DFT results

[r2SCAN+rVV10] Ba2Bi (P4/nmm, No. 129): net spin moment = 0.0 μB per atom
[r2SCAN shifted to the HSE06 gap] Sr2BiScO6 (P21/c): absorption threshold for vertical transitions at α = 1 μm⁻¹ = 4.03 eV, calculated energy difference ΔE (absorption onset minus band gap) = 0.32 eV, absorption threshold for vertical transitions at α = 10 μm⁻¹ = 4.36 eV, 589 nm absorption coefficient due to k-conserving transitions = 0.00 per μm, photovoltaic efficiency limit of a 0.5 μm film from direct optical transitions = 0.1 %
[r2SCAN+U+rVV10 shifted to the HSE06 gap] cesium chromium triiodide (CsCrI3) (Pbcn, No. 60): refractive index along the a axis at 589 nm = 2.18, RI at 589 nm (along b) = 2.18, index of refraction along c at a wavelength of 589 nm = 2.06
[r2SCAN] Y3Mg3PdCuZn (P-6, No. 174): shortest Mg–Cu distance = 2.70 Å, shortest Mg–Zn distance = 2.91 Å, shortest Mg–Pd distance = 2.95 Å, shortest Y–Pd distance = 2.98 Å
[HSE06] La2O3 (R-3c): calculated minimum direct energy gap = 5.48 eV, calculated band gap in the presence of spin-orbit coupling = 5.15 eV [measured: La2O3 (C-form, Ia-3): optical gap 5.6 eV (film, onset of strong absorption, UV absorption edge); La2O3 (P-3m1): band gap 6.0 eV (indirect, approximate)]
[r2SCAN] CsTl(BH4)2 (R-3m, No. 166): splitting of the top two valence bands = 0.61 eV
[r2SCAN] YScGa4 (F-43m, No. 216): atomic volume = 18 Å^3/atom
[r2SCAN] Ti6CoRh (I4/mmm, No. 139): mean Bader basin volume V_Bader of Ti = 14.1 Å³, mean Bader basin volume V_Bader of Co = 17.3 Å³, mean Bader basin volume V_Bader of Rh = 22.3 Å³
[r2SCAN] TiRh3Zn2 (Cmmm, No. 65): atomic volume = 14 Å^3/atom
[HSE06] EuAcAl3O7 (P21, No. 4): calculated bandgap = 1.9 eV
[r2SCAN] Hf3Fe2In (P4/mmm, No. 123): shortest Hf–Fe distance = 2.69 Å, shortest Hf–In distance = 3.09 Å
[r2SCAN] PoO(SeO3) (Ima2, No. 46): E above hull = 0.0 meV/atom, crystal binding energy relative to isolated atoms = 3.64 eV per atom, theoretical density = 6.23 g/cm3, ΔH_f (incl. SOC) = -0.847 eV per atom